Computed values

rev-vdW-DF2 predicts that atomic Rh adsorbed on Al/Rh-terminated RhAl(110) precovered with 7.9 P per nm² (1.01 nm² cell) (remark: the surface itself rearranges; the layer has a lower arrangement that the search missed; the search may have missed a lower arrangement of the layer) has a smallest bond length between Rh of the adsorbate and P of the surface of 2.31 Å and a smallest bond length between Rh of the adsorbate and Al of the surface of 2.53 Å.